Computed values

Formula  Symmetry  Theory  Zero-point plus thermal band-gap renormalisation at 300 K (r²SCAN phonons) [meV]  Band gap shift due to zero-point motion, with phonons from r2SCAN [meV]  Rate of change of the gap with temperature near 300 K, signed [meV/K]
SrAuO2  C2/m  r²SCAN's harmonic phonons, and in part a learned potential's expansion of a structure that it relaxed and DFT didn't  -391  -275  -0.691